Calculated properties

r2SCAN predicts that Si on Ga's site next to a vacancy of Ga in InGaZnO4 (P2/m) (Ga and Zn ordered in rows, charge -2) (remark: such values missed their lab check, which had only other elements) has a Zn 2p initial-state CLS (binding-energy scale, perfect-crystal reference) of one atom at a distance of 2.7 Å from the defect centre of -0.92 eV, a Zn 2p initial-state CLS (binding-energy scale, perfect-crystal reference) of one atom at a distance of 2.8 Å from the defect centre of -0.70 eV, a Ga 2p initial-state CLS (binding-energy scale, perfect-crystal reference) of one atom at a distance of 3.6 Å from the defect centre of -1.09 eV, a Zn 2p binding energy shift from the defect-free crystal in the initial-state approximation, for one atom 4.3 Å from the defect centre (lower value of 2 site types at this distance) of -1.11 eV, an initial-state chemical shift of the zinc 2p binding energy, referenced to the perfect lattice, for the atom with the higher value of 2 distinct kinds lying 4.3 Å from the centre of the defect of -0.14 eV and a Ga 2p initial-state CLS (binding-energy scale, perfect-crystal reference) of one atom at a distance of 4.9 Å from the defect centre of -0.16 eV.